Compound	Symmetry	Theory	Remark	Result
monoclinic AsPTe3	P2/m	HLE16	doubtful: the gap is so narrow that the bands may be inverted	me* 0.08 m0
hexagonal ZrNi6Si4	P-6m2	DFT (PBEsol)	-	softest optical mode frequency at q = 0 (negative if unstable) 108.9 cm-1; phonon-limited basal-plane resistivity at 300 K 55.69 μΩ·cm; phonon resistivity ρph parallel to c at T = 300 K 30.15 μΩ·cm; e-ph coupling constant 0.404; 300 K electron mean free path 4.818 nm